Calculated properties

formula & space group & case & functional & result \\
\hline
LiZr$_{4}$S$_{7}$ & P$\bar{3}$m1, #164 & - & r2SCAN+rVV10 & plasma frequency along b 3.61 eV; plasma frequency along c 0.15 eV; highest plasma frequency of any direction 3.61 eV \\
Cd2ZnSe2S & Cmc21 & - & DD-RSH-CAM with spin-orbit coupling & calculated band gap 2.50 eV \\
AlSiAs & P3m1, #156 & - & DD-r2SCANH with spin-orbit coupling & excess of the least direct gap over the band gap by DD-r2SCANH 0.58 eV \\
MgV$_{2}$F$_{6}$ & C2/m, #12 & - & HSE06 & calculated least direct gap 3.94 eV \\
ordered Mg$_{0.5}$Cd$_{0.5}$Sb$_{2}$ & C2, #5 & - & HSE06 & calculated band gap 1.00 eV \\
RbAuO$_{2}$ & Pmmm, #47 & - & r2SCAN & bulk modulus 53 GPa \\
Tl5VO5 & P1 & no spin & r2SCAN+rVV10 & formation energy -1.38 eV/atom \\
BiSn$_{2}$O$_{6}$ & P4$_{2}$/mnm, #136 & - & r2SCAN+rVV10 & volume 13.1 Å³/atom \\